{"compound": "gas-phase dissociative ionization e⁻ + Sc(NMe2)2(OH) → Sc(NMe2)2 + OH⁺ + 2 e⁻", "method": "PBE0-D3(BJ)//ωB97X-D3(BJ)", "remark": "not checked against measurements", "thermodynamic energy threshold E_thr at 0 K [eV]": 18.31}
{"compound": "gas-phase ion-pair formation e⁻ + W(vtms)(CO)4 → W(CO)4⁻ + SiMe3(vinyl)⁺ + e⁻", "system": "vtms: vinyltrimethylsilane", "method": "B2GP-PLYP-D3(BJ)//ωB97X-D3(BJ)", "remark": "not checked against measurements", "thermodynamic energy threshold E_thr at 0 K [eV]": 9.41}
{"compound": "gas-phase dissociative electron attachment e⁻ + BBr3(NHMe2) → BBr2(NHMe2)⁻ + Br", "method": "r²SCAN-D4//ωB97X-D3(BJ)", "remark": "not checked against measurements", "thermodynamic energy threshold E_thr at 0 K [eV]": 3.72}
{"compound": "the gas-phase dissociative ionization e⁻ + ZrCl3(OEt) → ZrCl3⁺ + OEt + 2 e⁻", "method": "CCSD(T)//ωB97X-D3(BJ)", "remark": "not checked against measurements; a structure keeps a stray imaginary mode", "thermodynamic energy threshold E_thr at 0 K [eV]": 13.03}
{"compound": "gas-phase dissociative electron attachment e⁻ + Mo(vtms)(CO)5 → Mo(CO)5⁻ + SiMe3(vinyl)", "system": "vtms: vinyltrimethylsilane", "method": "ωB97M-V//ωB97X-D3(BJ)", "remark": "not checked against measurements", "thermodynamic energy threshold E_thr at 0 K [eV]": -0.51}
{"compound": "the gas-phase dissociative ionization e⁻ + MgCp2(NH3) → MgCp(NH3)⁺ + Cp + 2 e⁻", "method": "PBE0-D3(BJ)//ωB97X-D3(BJ)", "remark": "not checked against measurements", "thermodynamic energy threshold E_thr at 0 K [eV]": 8.01}
{"compound": "gas-phase dissociative ionization e⁻ + AsH2(hmds) → AsH(hmds) + H⁺ + 2 e⁻", "system": "hmds: bis(trimethylsilyl)amido", "method": "r²SCAN-D4//ωB97X-D3(BJ)", "remark": "not checked against measurements", "thermodynamic energy threshold E_thr at 0 K [eV]": 16.35}
{"compound": "the gas-phase dissociative ionization e⁻ + Mn(SiH3)(CO)5 → Mn(SiH3)(CO)4 + CO⁺ + 2 e⁻", "method": "B2GP-PLYP-D3(BJ)//ωB97X-D3(BJ)", "remark": "not checked against measurements", "thermodynamic energy threshold E_thr at 0 K [eV]": 16.41}
{"compound": "the gas-phase dissociative ionization e⁻ + CrO2(OEt)2 → CrO2(OEt)⁺ + OEt + 2 e⁻", "method": "PBE0-D3(BJ)//ωB97X-D3(BJ)", "remark": "not checked against measurements; a structure keeps a stray imaginary mode", "thermodynamic energy threshold E_thr at 0 K [eV]": 12.55}
{"compound": "gas-phase DEA to LaCl3(py) forming LaCl2(py)⁻ + Cl", "system": "py: pyridine", "method": "r²SCAN-D4//ωB97X-D3(BJ)", "remark": "not checked against measurements", "thermodynamic energy threshold E_thr at 0 K [eV]": 3.22}
{"compound": "gas-phase dissociative electron attachment e⁻ + Cu(acac)(C2Me2) → Cu(C2Me2)⁻ (as loosely held pieces) + acac", "system": "C2Me2: 2-butyne, acac: acetylacetonato", "method": "PBE0-D3(BJ)//ωB97X-D3(BJ)", "remark": "not checked against measurements", "thermodynamic energy threshold E_thr at 0 K [eV]": 3.67}
{"compound": "the gas-phase dissociative electron attachment e⁻ + Cr(CO)5(NCMe) → Cr(CO)4(NCMe)⁻ (rearranged) + CO", "system": "NCMe: acetonitrile", "method": "r²SCAN-D4//ωB97X-D3(BJ)", "remark": "not checked against measurements; the double hybrid and the other functionals disagree", "thermodynamic energy threshold E_thr at 0 K [eV]": 0.14}
{"compound": "gas-phase dissociative ionization e⁻ + Hf(NHtBu)(OMe)3 → Hf(NHtBu)(OMe)2 + OCH3⁺ (rearranged) + 2 e⁻", "method": "r²SCAN-D4//ωB97X-D3(BJ)", "remark": "not checked against measurements", "thermodynamic energy threshold E_thr at 0 K [eV]": 12.32}
{"compound": "the gas-phase dissociative electron attachment e⁻ + NbF5(NHMe2) → NbF4(NHMe2) + F⁻", "method": "B2GP-PLYP-D3(BJ)//ωB97X-D3(BJ)", "remark": "not checked against measurements", "thermodynamic energy threshold E_thr at 0 K [eV]": 2.11}
{"compound": "gas-phase dissociative electron attachment e⁻ + BMe2(NC4H8) → BMe2 + NC4H8⁻", "system": "ligand: pyrrolidino", "method": "r²SCAN-D4//ωB97X-D3(BJ)", "remark": "not checked against measurements", "thermodynamic energy threshold E_thr at 0 K [eV]": 4.46}
{"compound": "gas-phase ion-pair formation e⁻ + In(NMe2)3 → In(NMe2)2⁻ + NMe2⁺ (rearranged) + e⁻", "method": "ωB97M-V//ωB97X-D3(BJ)", "remark": "not checked against measurements", "thermodynamic energy threshold E_thr at 0 K [eV]": 6.07}
{"compound": "gas-phase dissociative ionization e⁻ + MoCp(OH)2 → Mo(OH)2⁺ + Cp + 2 e⁻", "method": "CCSD(T)//ωB97X-D3(BJ)", "remark": "not checked against measurements; a ground state's spin is unsure", "thermodynamic energy threshold E_thr at 0 K [eV]": 10.69}
{"compound": "gas-phase dissociative ionization e⁻ + SeMe(OtBu) → SeMe + OtBu⁺ (rearranged) + 2 e⁻", "method": "B2GP-PLYP-D3(BJ)//ωB97X-D3(BJ)", "remark": "not checked against measurements", "thermodynamic energy threshold E_thr at 0 K [eV]": 8.13}
{"compound": "gas-phase dissociative ionization e⁻ + Ru(acac)2(cod) → Ru(acac)2⁺ + cod + 2 e⁻", "system": "acac: acetylacetonato, cod: 1,5-cyclooctadiene", "method": "B2GP-PLYP-D3(BJ)//ωB97X-D3(BJ)", "remark": "not checked against measurements", "thermodynamic energy threshold E_thr at 0 K [eV]": 8.99}
{"compound": "gas-phase dissociative electron attachment e⁻ + Te(NH2)(NHtBu) → Te(NH2) + NHtBu⁻", "method": "r²SCAN-D4//ωB97X-D3(BJ)", "remark": "not checked against measurements", "thermodynamic energy threshold E_thr at 0 K [eV]": 1.30}
{"compound": "gas-phase ion-pair formation e⁻ + Co(MeCp)(C4H6) → Co(MeCp)⁻ + 1,3-C4H6⁺ + e⁻", "system": "ligand: butadiene", "method": "r²SCAN-D4//ωB97X-D3(BJ)", "remark": "not checked against measurements; the double hybrid and the other functionals disagree", "thermodynamic energy threshold E_thr at 0 K [eV]": 10.89}
{"compound": "gas-phase dissociative ionization e⁻ + VEt4 → VEt3 + C2H5⁺ + 2 e⁻", "method": "ωB97M-V//ωB97X-D3(BJ)", "remark": "not checked against measurements", "thermodynamic energy threshold E_thr at 0 K [eV]": 9.90}
{"compound": "gas-phase dissociative electron attachment e⁻ + Pt(CO)2(NMe3) → Pt(CO)2⁻ + NMe3", "method": "PBE0-D3(BJ)//ωB97X-D3(BJ)", "remark": "not checked against measurements", "thermodynamic energy threshold E_thr at 0 K [eV]": -0.41}
{"compound": "the gas-phase dissociative electron attachment e⁻ + SeCl(OtBu) → SeCl⁻ + OtBu", "method": "PBE0-D3(BJ)//ωB97X-D3(BJ)", "remark": "not checked against measurements", "thermodynamic energy threshold E_thr at 0 K [eV]": -0.04}
{"compound": "gas-phase dissociative electron attachment e⁻ + InCl2(iPr-amd) → InCl(iPr-amd) + Cl⁻", "system": "iPr-amd: N,N'-diisopropylacetamidinato", "method": "r²SCAN-D4//ωB97X-D3(BJ)", "remark": "not checked against measurements", "thermodynamic energy threshold E_thr at 0 K [eV]": 0.44}
{"compound": "the gas-phase ion-pair formation e⁻ + Zr(NMe2) → Zr⁻ + NMe2⁺ (rearranged) + e⁻", "method": "B2GP-PLYP-D3(BJ)//ωB97X-D3(BJ)", "remark": "not checked against measurements; a ground state's spin is unsure; an atom's spin-orbit lowering may be too small", "thermodynamic energy threshold E_thr at 0 K [eV]": 9.08}
{"compound": "gas-phase dissociative ionization e⁻ + Y(tBu)Cl2 → Y(tBu)Cl + Cl⁺ + 2 e⁻", "method": "CCSD(T)//ωB97X-D3(BJ)", "remark": "not checked against measurements", "thermodynamic energy threshold E_thr at 0 K [eV]": 18.30}
{"compound": "gas-phase dissociative ionization e⁻ + AsH(NMe2) → AsH + NMe2⁺ (rearranged) + 2 e⁻", "method": "r²SCAN-D4//ωB97X-D3(BJ)", "remark": "not checked against measurements", "thermodynamic energy threshold E_thr at 0 K [eV]": 8.21}
{"compound": "Mn(CF3)(CO)3⁻ formation from gaseous Mn(CF3)(CO)4 by electron-induced dipolar dissociation with loss of CO⁺", "method": "ωB97M-V//ωB97X-D3(BJ)", "remark": "not checked against measurements; the double hybrid and the other functionals disagree", "thermodynamic energy threshold E_thr at 0 K [eV]": 13.55}
{"compound": "OH⁻ formation from gaseous MoCl4(OH) by electron-induced ion-pair dissociation, leaving MoCl4⁺", "method": "CCSD(T)//ωB97X-D3(BJ)", "remark": "not checked against measurements; some of this molecule's thresholds have a large triples correction", "thermodynamic energy threshold E_thr at 0 K [eV]": 9.59}
{"compound": "gas-phase ion-pair formation e⁻ + Ti(vinyl)(NMe2)3 → Ti(NMe2)3⁺ + C2H3⁻ + e⁻", "method": "ωB97M-V//ωB97X-D3(BJ)", "remark": "not checked against measurements", "thermodynamic energy threshold E_thr at 0 K [eV]": 8.14}
{"compound": "gas-phase dissociative ionization e⁻ + Nb(tBu)F4 → Nb(tBu)F3 + F⁺ + 2 e⁻", "method": "ωB97M-V//ωB97X-D3(BJ)", "remark": "not checked against measurements", "thermodynamic energy threshold E_thr at 0 K [eV]": 22.72}